When Fe2Ba2LiN3 (C2/c, no. 15) is calculated with SCAN+rVV10, the net magnetization is 0.00 Bohr magnetons per atom. When CuTaVO6 (P1) is calculated with DFT-r2SCAN (remark: not the ground state), the net magnetization is 0.11 Bohr magnetons per atom. When Ga3Co2Fe3 (R3m, no. 160) (at a pressure of 3 GPa) is calculated with DFT-r2SCAN, the net magnetization is 1.13 Bohr magnetons per atom. We ran DFT-PBEsol on D019 InNi3 (under biaxial strain of +1.5% in the (0001) plane) and found that its net magnetization is 0.12 Bohr magnetons per atom. We ran WC on OsMnCsO6 (P-31m, no. 162) and found that its net magnetization is 0.18 Bohr magnetons per atom. We ran r2SCAN+D3(BJ) on ScTiBr6 (R-3, no. 148) (keeping the TiGaBr6 lattice) and found that its net magnetization is 0.12 Bohr magnetons per atom. When ZnFe2Si (P4/mmm, no. 123) is calculated with vdW-DF2, the net magnetization is 0.34 Bohr magnetons per atom. When Cu5AgNi2 (C2/m, no. 12) (uniaxial strain ε = +1% along [001]) is calculated with DFT-r2SCAN, the net magnetization is 0.10 Bohr magnetons per atom. We ran HSE12s on AlFeOsTi (F-43m, no. 216) (+3.6% (001) biaxial strain, out-of-plane dimension fixed) and found that its net magnetization is 0.75 Bohr magnetons per atom. When NiPt7 (Fm-3m, no. 225) (under uniaxial strain of -3% in the [111] direction, other dimensions fixed) is calculated with DFT-r2SCAN, the net magnetization is 0.36 Bohr magnetons per atom. When double perovskite TaCrSr2O6 (ferromagnetic order) is calculated with DFT-r2SCAN, the net magnetization is 0.30 Bohr magnetons per atom. When VPt2S6 (R-3) (spins ferromagnetic) is calculated with DFT-HSE06 (remark: doubtful: the run may have ended in a false, metastable or unconverged electronic or spin state), the net magnetization is 0.17 Bohr magnetons per atom. We ran GAM on AlCo4Mn3 (Cmmm, no. 65) (+2.25% (001) biaxial strain, out-of-plane dimension fixed) and found that its net magnetization is 1.83 Bohr magnetons per atom. When MnRb2Br4 (I4/mmm, no. 139) (keeping the Rb2MnCl4 lattice) is calculated with DFT-HSE06, the net magnetization is 0.71 Bohr magnetons per atom. We ran MS1 on Mn4N (Pm-3m) (+3% biaxial strain in the (110) plane) and found that its net magnetization is 2.04 Bohr magnetons per atom. Experimentally, unstrained Mn4N (Pm-3m) has a saturation moment per atom of 0.24 μB. When MoScCa2O6 (C2/m, no. 12) is calculated with DFT (LDA) (remark: doubtful), the net magnetization is 0.00 Bohr magnetons per atom.